DFT results

According to r2SCAN+rVV10, the triclinic CaB2O(OH)6·2H2O(011) surface (P-1, #2) (H termination above H, from the bulk band edges) has an ionization energy of 6.48 eV.
At the r2SCAN+rVV10 level, the orthorhombic Ba2YInS5(100) surface (Cmc2_1, #36) (Ba2YInS5 termination above Ba2YInS5, from the bulk band edges) shows an ionization energy of 5.25 eV.
According to HSE06, the hexagonal ordered W0.25Mo0.75Se2(0001) surface (P-6m2, #187) (Se termination above Mo, Se, Se, Mo, Se, Se and W, from the bulk band edges) has an ionization energy of 5.31 eV.
At the HSE06 level, the rhombohedral Sr2YSbO6(11-20) surface (R-3, #148) (O termination above O and O, from the bulk band edges) shows an ionization energy of 7.16 eV.
At the HSE06 level, the tetragonal CuAl2AsSe2(100) surface (I-4m2, #119) (CuAl2AsSe2 termination above CuAl2AsSe2, from the bulk band edges) shows an ionization energy of 5.67 eV.
According to HSE06, the B20 RuSi(111) surface (half a plane of Ru termination above Si, from the bulk band edges) has an ionization energy of 5.01 eV.
At the HSE06 level, the monoclinic CoSF(101) surface (P2/m, #10) (F termination above S, from the bulk band edges) shows an ionization energy of 7.46 eV.
At the r2SCAN+rVV10 level, the orthorhombic ordered CdTe0.75S0.25(001) surface (Pmm2, #25) (half a plane of Cd termination above TeS, from the bulk band edges) shows an ionization energy of 5.32 eV.
According to r2SCAN+U, the (112) surface of MnSc2TeO8 (Cmmm) (ending in 4 O over MnSc2Te, from the bulk band edges) has an ionization energy of 6.96 eV.
At the HSE06 level, the (01-12) face of YAB (YAl3(BO3)4) (R32, #155) (O termination above YBO (out of YAlB2O2) and O, from the bulk band edges) shows an ionization energy of 8.33 eV.
According to HSE06, the (010) surface of AgS2O6F2 (P21/c) (ending in half a plane of F over O, half a plane of O, S, S, O, O, 2 O (out of 3 O), half a plane of F and 2 Ag, from the bulk band edges) has an ionization energy of 9.32 eV.
At the HSE06 level, the cubic TiAuIn(100) surface (F-43m, #216) (TiIn termination above Au, from the bulk band edges) shows an ionization energy of 4.73 eV.
At the r2SCAN+U+rVV10 level, the triclinic CoC8O4F4·4H2O(011) surface (P-1, #2) (F termination above H, from the bulk band edges) shows an ionization energy of 6.49 eV.
At the HSE06 level, the (010) face of monoclinic SnO(SO4) (C2/c, #15) (2 O termination above S, 2 O, O and 2 Sn, from the bulk band edges) shows an ionization energy of 12.15 eV.
At the r²SCAN level, the (0001) face of quartz (SiO2) (P3_221, #154) (O termination above Si, from the bulk band edges) shows an ionization energy of 10.48 eV. In the lab, SiO2 (amorphous) shows an ionisation energy of 9.4 eV.
At the r²SCAN level, the rhombohedral Cu2NiMn3O8(01-12) surface (R-3m, #166) (2 O termination above NiMn, from the bulk band edges) shows an ionization energy of 5.31 eV.